Computed values

| formula | system | functional | remark | initial-state average ICOHP of the back bonds to Mo left unbroken, for surface Mo that gains 1 added N neighbours [eV] | back-bond strength as mean ICOHP after modification, intact Mo–Mo bonds of surface Mo bonded to 1 added N [eV] |
|---|---|---|---|---|---|
| N adsorbed on clean Mo(211), coverage 4.1 nm⁻² | 0.97 nm^2 surface supercell | r2SCAN+rVV10 | a rebuilt layer, which a real surface needn't reach; from a provisional projection; r2SCAN+rVV10's magnetism here may be an artefact | -2.24 | -1.99 |